Calculated properties

[GGA-PBEsol] NbW (space group Pm-3m) (remark: doubtful: it includes the strain energy of another functional's geometry): relative energy vs. Cmmm ordering = 9.130 meV per atom
[GGA-PBEsol] CsCl-type TaMo: relative energy vs. Cmmm ordering = -90.03 meV per atom